Calculated properties

According to GAM, the (1 0 1) face of FeHf4Si (P4/mcc) (6.1 Å thick film) (remark: doubtful: it includes the strain energy of another functional's geometry) has a surface energy of 2.49 J/m².
According to DFT-LDA, the (0 0 1) face of SnZrO4 (C2/c) (7.6 Å thick film) (remark: doubtful: it includes the strain energy of another functional's geometry) has a surface energy of 1.46 J/m².
According to HSE06 hybrid DFT, the (1 0 0) face of Sn3FeLa (I4mm) (4.7 Å thick film) (remark: doubtful: it includes the strain energy of another functional's geometry) has a surface energy of 0.13 J/m².
According to PET-OMat-S (machine-learned potential), the (1 0 1) face of Sn2AlTi5 (I4/mcm) (11.5 Å thick film) has a surface energy of 1.49 J/m².